Simulation summary

Formula	Symmetry	Case	Functional	Remark	Result
alpha-Al2O3	R-3c	W on Al's site, in its lowest form at each charge	DD-r²SCAN	not checked against measurements	(+/2+) thermodynamic transition level above the valence band edge 3.98 eV; pressure derivative of the (+2/+1) level position above the valence-band maximum -3 meV/GPa; pressure derivative of the (+2/+1) level depth below the conduction-band minimum 53 meV/GPa
amorphous In-Ga-O with In:Ga = 3:1	-	O atom (bonded to 1 In and 2 Ga; 3.89 Å from the defect) at an O vacancy holding one H (charge -1; as H on metal; the missing O was bonded to 2 In and 1 Ga; nearest metals In at 2.0 Å, In at 2.0 Å, In at 3.4 Å, In at 3.4 Å and In at 3.5 Å)	DFT-r2SCAN	such values missed their lab check; a learned potential made the glass; metals trap two of the electrons, and in HSE06 such forms are almost never as stable as charge +1	¹⁷O quadrupolar coupling constant C_Q 5.00 MHz; asymmetry η_Q of the quadrupole coupling tensor 0.87
amorphous In-Ga-O with In:Ga = 1:2	-	O atom (bonded to 3 In and 1 Ga; to 2 In and 1 Ga without the defect; 3.57 Å from the defect) at an O vacancy (charge +2; the missing O was bonded to 1 In and 2 Ga; nearest metals Ga at 1.8 Å, Ga at 2.2 Å, In at 2.7 Å, Ga at 3.5 Å and Ga at 3.5 Å)	DFT-r2SCAN	such values missed their lab check; a learned potential made the glass; includes a lasting rearrangement of the glass; the sign means little, as η is near 1	¹⁷O quadrupolar coupling constant C_Q 2.64 MHz; asymmetry η_Q of the quadrupole coupling tensor 0.99
melt-quenched amorphous InGaZnO₄ (quench rate 3 K/ps)	-	In atom (with a share of the trapped electrons; neighbours O at 2.09, 2.11, 2.14 and 2.33 Å; nearest metal Ga at 2.63 Å; 1.98 Å from the defect) at an O vacancy holding one H (charge -1; as H on metal; the missing O was bonded to 2 In, 1 Ga and 1 Zn; nearest metals Zn at 1.7 Å, Ga at 1.7 Å, In at 2.0 Å, In at 2.3 Å and Zn at 3.2 Å)	HSE06 ΔSCF on r²SCAN geometries	not checked against measurements; a learned potential made the glass; it may ionize in a larger cell; metals trap two of the electrons, and in HSE06 such forms are almost never as stable as charge +1; without the cell's charged background, about 0.2 eV higher per unit of positive charge	In 3d core-level shift (CLS) from the mean In binding energy in the pristine film -0.54 eV
P on the Al site at the coincidence interface between RuAl(110) and Ti-terminated TiN(111)	-	energetically preferred site, 1.64 nm² of interface per solute atom, 13:21 surface cells matched at 11.3°, mismatch strain of 1.7% and -1.2% taken up by TiN	DFT-r2SCAN	an idealized interface, with no sites tried inside the TiN	r_min(P–Ru) measured from the solute 2.31 Å; r_min(P–Ti) measured from the solute 2.50 Å; r_min(P–Al) measured from the solute 2.86 Å; Bader charge on the P solute atom -0.54 e; V_Voronoi of the P solute 12.3 Å³
C2/m β-Ga₂O₃ as a free-standing (100) film of 3 cation layers	-	indexing cell: 12.2 × 3.0 × 5.8 Å, adsorbates: none	r²SCAN+rVV10	not checked against measurements; the k-mesh can miss a band edge	electron affinity (EA) from the bulk conduction band minimum, higher-vacuum-level face 6.43 eV; EA (bulk band edge, lower-vacuum-level surface) 4.38 eV
wurtzite Al₀.₆₇Sc₀.₃₃N(0001) capacitor with short-circuited Pt(111) electrodes	-	sharp-interface monodomain model, 6 cation planes, ordered supercell with zigzag minority-cation chains, Pt (fcc, Fm-3m) strained to the film's in-plane cell	LDA on r²SCAN+rVV10 geometries	not checked against measurements; the film is so thin that its interfaces distort its middle	out-of-plane electric field E_z inside the film (negative if antiparallel to P) 1.4 MV/cm
wurtzite ZnO	P6₃mc, hexagonal	Zn vacancy, charge 0, spin 1, about Cs symmetry, nucleus: O with 3 Zn at 1.89 to 1.90 Å, 3.52 Å from the atom with the most spin	DD-PBE0 on HSE06 geometries	-	¹⁷O isotropic hyperfine coupling constant -2.70 MHz; ¹⁷O axial hyperfine parameter b with A∥ = a + 2b -2.81 MHz; ¹⁷O nuclear quadrupole coupling e²Qq/h 3.36 MHz; atomic spin population (Voronoi partitioning) 0.038 electrons